DFT results

Mg$_2$Li (space group P$\bar{3}$m1), [11$\bar{2}$0] axis strained by +2.25%, remaining dimensions unchanged; PET-OMat-S (machine-learned potential); elastic strain energy 1.519 meV per atom; uniaxial stress σ (positive in tension) 0.940 GPa
PtS2 (space group P-3m1), -1.5% uniaxial strain along [11-20]; MACE-MPA-0+D3(BJ) (machine-learned potential) (remark: doubtful: it relaxed to a cell whose proportions differ from the given one's by over 8%); elastic strain energy 1.640 meV per atom; uniaxial stress σ (positive in tension) -1.888 GPa
AlGa$_2$InP$_4$ (space group Amm2), (100) in-plane biaxial strain of -3%, no out-of-plane cell relaxation; MACE-MPA-0 (machine-learned potential); elastic strain energy 24.95 meV per atom; mean biaxial stress (tension positive) -6.241 GPa
Ti$_2$ZrHfO$_8$ (space group Cm), +3.38% shear deformation between [010] and [100]; r2SCAN; elastic strain energy 1.839 meV per atom; shearing stress (τ) 1.311 GPa
Mn$_2$PdCo$_3$ (space group P3m1), +2.25% shear deformation between [0001] and [11$\bar{2}$0]; PET-OMat-S (machine-learned potential); elastic strain energy 1.398 meV per atom; shearing stress (τ) 1.652 GPa
TiCa$_2$SiO$_6$ (space group P4/mmm), uniaxial strain ∥ [001]: -0.75%; PBE; elastic strain energy 0.562 meV per atom; uniaxial stress σ (positive in tension) -2.038 GPa
24R-SiC (space group R3m), biaxial ε$_∥$ = +2.4%, (0001) plane; PBE; elastic strain energy 20.49 meV per atom; mean biaxial stress (tension positive) 12.50 GPa
HfTiS4 (space group P-3m1), -1% biaxial strain in the (0001) plane; PBE+D3(BJ); elastic strain energy 2.550 meV per atom; mean biaxial stress (tension positive) -1.799 GPa